DFT results

Within PBEsol, β-Sn₃N₄ (-4.5% [0001] uniaxial strain, lateral dimensions fixed) (remark: doubtful) is found to have a total energy per atom referenced to zero strain of 29.66 meV/atom.

trigonal ordered Cd₀.₅Zn₀.₅S (space group P3m1) (+4.5% isotropic strain within the (0001) plane) was studied in Stillinger-Weber (force field), where its total energy per atom referenced to zero strain equals 40.83 meV/atom and its average in-plane stress (σ_xx + σ_yy)/2 (tensile > 0) equals 6.266 GPa.

Within r2SCAN+SOC, tetragonal PbHfBa₂O₆ (space group P4/mmm) (-2.4% strain applied along the [001] axis) is found to have a total energy per atom referenced to zero strain of 7.145 meV/atom and a uniaxial stress (tension positive) of -6.508 GPa.

Within r2SCAN, B2 AuLu (+2% isotropic strain within the (001) plane) (remark: doubtful) is found to have a total energy per atom referenced to zero strain of 3.954 meV/atom.

Within MACE-MPA-0 (machine-learned potential), SnGeSeTe (space group R3m) (+3% biaxial strain in the (0001) plane) is found to have a total energy per atom referenced to zero strain of 7.295 meV/atom and an average in-plane stress (σ_xx + σ_yy)/2 (tensile > 0) of 1.413 GPa.

Within EAM (force field), monoclinic CuNi₂Co (space group P2/m) (-1.6% strain applied along the [010] axis) is found to have a total energy per atom referenced to zero strain of 2.023 meV/atom and a uniaxial stress (tension positive) of -3.725 GPa.

tetragonal SnCu₂MgTe₄ (space group I-4) (-1.5% [001] uniaxial strain, lateral dimensions fixed) was studied in PBEsol, where its total energy per atom referenced to zero strain equals 1.480 meV/atom and its uniaxial stress (tension positive) equals -0.971 GPa.

Within PET-OMat-S (machine-learned potential), Sb10Te3 (space group R-3m) (+3% biaxial strain in the (0001) plane) is found to have a total energy per atom referenced to zero strain of 11.69 meV/atom and an average in-plane stress (σ_xx + σ_yy)/2 (tensile > 0) of 1.903 GPa.